First-principles data

Task: estimate the r2SCAN meta-GGA result for CuCr5S8 (space group I-4m2).
Answer: E_form -1.0 eV/atom

Q: What does r2SCAN meta-GGA give for La2O(CN2)2 (space group C2/c, monoclinic)?
A: The E_form is -1.4 eV/atom.

Task: estimate the DFT (PBEsol) result for Rb2C2O4 (space group Pbam).
Answer: E_form -1.6 eV/atom

Q: What does r2SCAN meta-GGA give for K2C3O7 (space group P21)?
A: The E_form is -1.6 eV/atom.